Pb2CGe (P63mc, no. 186) by DFT-r2SCAN -> cell volume per atom 25.0 Å3/atom
GaInAsBi (P3m1, no. 156) by DFT-r2SCAN -> cell volume per atom 30.2 Å3/atom